{"formula": "Mg3Ge2", "sg": "P43212", "case": "substitutional Ga on the Ge site, 1/16 substitution", "xc": "r2SCAN", "density of electronic states g(E) within roughly 0.4 eV on either side of the Fermi level [states/eV per atom]": 0.258}